Simulation summary

At the HISS level, the (010) facet of CuCd2InSe4 [No. 8] (4.2 Å film) shows an IP of 6.20 eV.

At the HSE level, the (0001) facet of RhCo3 [No. 194] (8.1 Å film) (remark: doubtful: the cells may be in different spin or electronic states, so their differences needn't come from the stated change) shows a magnetic moment of 1.73 μB/atom.